According to DFT (PBEsol), Ir<sub>2</sub>ZnAl (P4/mmm, tetragonal) has a cell volume per atom of 13.3 Å^3/atom.
At the SG4 level, BaCuZn<sub>3</sub> (Pm-3m, cubic) shows a cell volume per atom of 21.3 Å^3/atom.